Task: estimate the rev-vdW-DF2 result for solid C8H18Cl2N2Sb2 (SMILES CC(C)(C)[N]1[Sb]2([Cl])=[Sb]1([Cl])[N]2C(C)(C)C) (molecular crystal, space group P21/c, 12 formula units per primitive cell) (remark: the crystal's bond lengths may be wrong, to judge by measurements; the crystal's structure is less sure, from a coarse mesh).
Answer: average antimony–chlorine bond length 2.649 Å, average antimony–nitrogen bond length 2.048 Å, mean Sb-Sb bond length 3.183 Å, smallest intermolecular Sb–Cl separation 2.96 Å, smallest intermolecular C–H separation 2.38 Å and shortest intermolecular hydrogen–hydrogen contact distance 1.97 Å